Computed values

crystal; symmetry; case; functional; remark; result
a-SiO2 (4.1 OH/nm²); -; "band of the antisymmetric C-H stretch of CH3 bonded to N (the 2nd highest in wavenumber of 3 such; one mode per cell) at the reacting site after the step O-H* + O-Hf(C5H5)(NMe2)2* → (O)2Hf(C5H5)(NMe2)* + HNMe2 (earlier: HfCp(NMe2)3 binds at O-H and loses NMe2 as HNMe2), 1.5 nm² cell"; PBEsol; "not checked against measurements; one small patch, and a learned potential made the glass; the product may have lower forms"; infrared intensity (per cell, field normal to the surface) 1.2 km/mol
indium monophosphide (InP); -; In-site Mo, charge +1, 2 unpaired electrons, no free-carrier scattering, 1e20 defects/cm³; HSE06 (partly with r2SCAN force constants) + T-matrix and Boltzmann transport; "the same calculation in r2SCAN missed its lab check on dopants that give free carriers; leaves out scattering by the defect's spin or reorientation"; "mean phonon-defect scattering rate from the mass change alone (0.5 THz) 0.0012 ns⁻¹; mean phonon-defect scattering rate from the mass change alone (1 THz) 0.026 ns⁻¹; mean phonon-defect scattering rate from the mass change alone (1.5 THz) 0.24 ns⁻¹; mean phonon-defect scattering rate from the mass change alone (2 THz) 2.1 ns⁻¹; mean phonon-defect scattering rate from the mass change alone (3 THz) 5.7 ns⁻¹"
tetragonal BaTiO3; P4mm; Rh on Ti's site; HSE06; "the perfect host is probably unstable at 0 K; less sure for a partly filled d or f shell; a charge may not be stable; the host's gap is unsure"; "transition level above valence band (+1/0) 0.96 eV; transition level below conduction band (+1/0) 2.41 eV; transition level above valence band (0/-1) 1.07 eV; transition level below conduction band (0/-1) 2.29 eV; transition level above valence band (-2/-3) 3.31 eV; transition level below conduction band (-2/-3) 0.06 eV"
germanium (Ge); -; B substitutional paired with F in an interstitial position, in its lowest form at each charge; r2SCAN; -; "lowest principal value of the elastic dipole (positive if it expands the crystal) (charge 0) -5.4 eV; middle principal value of the elastic dipole (positive if it expands the crystal) (charge 0) -5.4 eV; highest principal value of the elastic dipole (positive if it expands the crystal) (charge 0) 7.8 eV"